Calculated properties

In experiments on SnSe2 (CdI2 type, P-3m1), the band gap is 1.03 eV (single crystal, 77 K, indirect, forbidden transitions, phonon energy ignored, optical absorption edge). HSE06+D3(BJ) gives tin diselenide (R-3m, #166) a calculated energy band gap of 0.7 eV.
PET-OMAD-S (machine-learned potential) predicts that NbCu3 (P4/mmm) (remark: without LO-TO splitting) has an ω_max(Γ) of 239 cm-1.
rVV10 gives InAl2Te3 (C2/m, #12) a frequency of the lowest Γ-point optical mode (negative values denote imaginary frequencies) of 36.20 cm-1.
DFT-PBEsol predicts that Nb3VRu2 (Pm, #6) has an average volume per atom of 15 Å³ per atom.